{"compound": "Al6LiMg", "space_group": "Fm-3m, #225", "method": "DFT-PBEsol", "bulk modulus K [GPa]": 68}
{"compound": "N2NbZr", "space_group": "P6_3/mmc, #194", "method": "DFT-r2SCAN", "spin polarization of the current (negative for minority spin) [%]": 0.00, "lowest Drude plasma frequency in any crystal direction [eV]": 4.58, "largest principal value of the plasma frequency tensor [eV]": 5.45, "resistivity–mean free path product [10⁻¹⁶ Ω m²]": 10.0, "resistivity × electron MFP, best axis [10⁻¹⁶ Ω m²]": 7.6, "resistivity–mean free path product along the least favorable axis [10⁻¹⁶ Ω m²]": 11.9}
{"compound": "B8MoWY2", "space_group": "Pmc2_1, #26", "method": "DFT-r2SCAN", "G-modulus [GPa]": 203, "elastic modulus [GPa]": 468}
{"compound": "N3SrTaZn", "space_group": "Cc, #9", "method": "DD-RSH-CAM with spin-orbit coupling", "computed band gap E_g [eV]": 4.17}
{"compound": "Se8V4Zn", "space_group": "F-43m, #216", "method": "DFT-r2SCAN", "computed band gap E_g [eV]": 0.47}
{"compound": "K3VO4", "space_group": "P213", "method": "DFT-HSE06", "computed band gap E_g [eV]": 5.75}
{"compound": "CeMgNSb", "space_group": "P4/nmm, #129", "system": "(001)-oriented surface", "method": "DFT-r2SCAN", "remark": "may be polar", "specific surface energy [J/m^2]": 0.96}
{"compound": "AlKTe2", "space_group": "I4/mcm, #140", "method": "r²SCAN+rVV10", "G-modulus [GPa]": 16, "elastic modulus [GPa]": 39.2}